Task: estimate the HSE06 hybrid DFT result for In6GaTe6Se [Cm].
Answer: density of electronic states g(E) within roughly 0.4 eV on either side of the Fermi level 0.381 states/eV per atom

Task: estimate the DFT (PBEsol) result for In substituting for Mg (10-fold site) in Mg4PtSn [R-3m] (6.25% In) (remark: doubtful: the k-mesh, or the interpolation on it, may be too coarse).
Answer: density of electronic states g(E) within roughly 0.4 eV on either side of the Fermi level 0.370 states/eV per atom